DFT results

PBEsol+SOC gives an Al-for-B substitution (AlB) in H4CuBO4Cl [P4/n] (1-in-4 replacement) a calculated maximum gap around the Fermi energy of 3.010 eV and a calculated E_gap (HOMO-LUMO) of 0.193 eV.
DFT-HSE06 predicts that a neutral C interstitial (C(i)) in AuPd14Zr [P4/mmm] (32 atoms per supercell) has a DOS within ~0.4 eV of E_F of 0.559 states/eV per atom.
DFT-HSE06 predicts that GaAl3In2P4As2 [C2] has an enthalpy of formation of -0.5 eV atom⁻¹.
DFT-HSE06 gives the (10-10) facet of Al3Pd4Zr [R-3m] (film thickness 3.8 Å) a DOS within ~0.2 eV of E_F of 0.496 states/eV per atom.
DFT-PBEsol predicts that SnLiS2 [R-3m] has a calculated band gap of 0.0 eV.
DFT-PBEsol predicts that a Hg-for-Al substitution (HgAl) (next to 3 Al and 8 Cu) in η2-CuAl (with 10% mercury) has a DOS within ~0.4 eV of E_F of 0.226 states/eV per atom.
DFT-PBEsol gives Sb substituting for Ge (site 2 of 2) in SnGe3O8 [C2] (1 in 6) a calculated maximum gap around the Fermi energy of 1.527 eV and a calculated E_gap (HOMO-LUMO) of 0.093 eV.
DFT-HSE06 predicts that BaSr2TaN3 [Amm2] has a mean atomic volume of 21 A^3/atom.
DFT-HSE06 gives PdSe2O5 [C2/c] a calculated maximum gap around the Fermi energy of 2.853 eV and a calculated E_gap (HOMO-LUMO) of 2.853 eV.
PET-OMat-S (machine-learned potential) predicts that a neutral B-on-Ni antisite in Hf3Rh3Ni2B [P-62m] (27-atom cell, from the pure elements) has a formation energy of 0.6 eV.
SG4 predicts that the (100) facet of Co2YGe2 [P4/nmm] (film thickness 8.0 Å) has a WF of 4.0 eV.
DFT-HSE06 predicts that Ag4Sr2TeS3 [Amm2] has a mean bond length at the S site for 4-fold coordination of 2.709 Å.
WC predicts that a (0001) surface slab of CuAg3 (thickness ~9 Å, Au replacing the outermost Ag atoms) has a DOS within ~0.2 eV of E_F of 0.234 states/eV per atom.
DFT-PBEsol gives the (001) facet of In2Te [C2/m] (film thickness 6.2 Å) a WF of 3.7 eV.
mBEEF gives Au4Pd3Ti2 [C2/m] a DOS within ~0.4 eV of E_F of 0.467 states/eV per atom.
MS0 predicts that the (110) facet of GaIrFeHf [F-43m] (film thickness 8.7 Å) has a DOS within ~0.2 eV of E_F of 0.589 states/eV per atom, a spin polarisation near the Fermi level of -6.43 % and a largest on-site spin moment of 2.452 μ_B.